First-principles data

* monoclinic SnVSe2Te2 (space group P2/m, monoclinic): r²SCAN+D3(BJ) (remark: not the ground state; doubtful: it relaxed to a cell whose proportions differ from the given one's by over 8%; without LO-TO splitting) ω_max(Γ) 267 1/cm
* PbGe4SiN8 (space group I-4), +1.6% uniaxial strain along [001]: DFT-r2SCAN calculated smallest direct gap 1.572 eV